{"compound": "hydroxylated α-cristobalite SiO2(101) (single silanols, 4.9 OH/nm²)", "system": "band of the antisymmetric C-H stretch of CH3 bonded to C (12 modes per cell) at the reacting site after the step O-H* + Hf(OiPr)4 → O-Hf(OiPr)3* + iPrOH, cell area 1.6 nm²", "method": "DFT (PBEsol)", "remark": "not checked against measurements; another conformer than in r2SCAN+rVV10; the product may have lower forms; rough, from few k-points", "infrared intensity (per cell, summed over both in-plane directions) [km/mol]": 160}
{"compound": "otherwise H-covered Si(110)", "system": "band of the Si-H stretch of SiH bonded to three Si (2 modes per cell) at the reacting site after the step Ga(CH3)3(g) → Ga(CH3)2* + CH3* (at two bonded surface atoms (bare Si and bare Si)), 1.3 nm² cell", "method": "DFT (PBEsol)", "remark": "not checked against measurements; the product may have lower forms", "infrared intensity (per cell, field normal to the surface) [km/mol]": 17}
{"compound": "a-Si3N4 surface (4.3 NH2 nm⁻², 4.3 NH nm⁻²)", "system": "band of the antisymmetric Si-N stretch of N bonded to Hf and three Si (the lower in wavenumber of 2 such; one mode per cell) at the reacting site after the step N-H* + HfCl4 → N-HfCl3* + HCl, cell area 1.2 nm²", "method": "DFT (PBEsol)", "remark": "not checked against measurements; one small patch, and a learned potential made the glass; the product may have lower forms", "infrared intensity (per cell, field normal to the surface) [km/mol]": 6.4}
{"compound": "OH-terminated α-Al2O3(0001) with 15.3 bridging OH nm⁻²", "system": "band of the bend of OH bonded to two Al (mixed with the bend of OH bonded to two Al and Hf; the 2nd highest in wavenumber of 3 such; 5 modes per cell) at the reacting site before the step O-H* + (O)2HfCl2* → (O)3HfCl* + HCl (earlier: HfCl4 binds at O-H and loses Cl as HCl, then the grafted group loses Cl as HCl to another O-H), cell area 1.4 nm²", "method": "r2SCAN+rVV10", "remark": "not checked against measurements", "infrared intensity (per cell, field normal to the surface) [km/mol]": 200}
{"compound": "hydroxylated monoclinic HfO2(-111) slab carrying 2.3 bridging and 2.3 terminal OH groups per square nanometer", "system": "band of the Hf-O stretch of OH bonded to two Hf (mixed with the antisymmetric Hf-O stretch of O bonded to four Hf; antisymmetric Hf-O stretch of O bonded to C and two Hf; one mode per cell) at the reacting site after the step O-H* + Hf(OMe)4 → O-Hf(OMe)3* + MeOH, cell area 1.3 nm²", "method": "r2SCAN+rVV10", "remark": "not checked against measurements; the product may have lower forms; less sure, as it couples to atoms that were held", "infrared intensity (per cell, field normal to the surface) [km/mol]": 12}